Simulation summary

CHGNet 0.3.0 (machine-learned potential) gives MnPd₂ (space group Pnma, #62) (ε_[001] = +1.5%, uniaxial) (remark: doubtful: it relaxed to a cell whose proportions differ from the given one's by over 8%) an E_strained − E_unstrained of 0.525 meV/atom and a uniaxial normal stress (compression negative) of 0.799 GPa.
r2SCAN predicts that orthorhombic copper monoselenide (ε_[001] = +1.5%, uniaxial) has a unit cell dimension a of 3.923 Å, a b-axis lattice constant of 6.991 Å, a unit-cell edge length c of 17.40 Å, a calculated density of 5.950 g/cm³, a nearest-neighbor distance averaged over all atoms of 2.358 Å and a minimum first-shell distance around Cu of 2.281 Å. As measured, unstrained CuSe (P63/mmc) has a density of 5.99 g/cm³ (298 K).
PET-OMAD-S (machine-learned potential) gives Co₂Sc₃Si₃ (space group Cmcm, #63) (at p = 10 GPa) a volume of 14.1 A^3/atom.
GW (G0W0 from PBE) predicts that zinc-blende GeC (space group F-43m) (+1.2% uniaxial strain along [111]) has a calculated band-gap energy of 2.27 eV.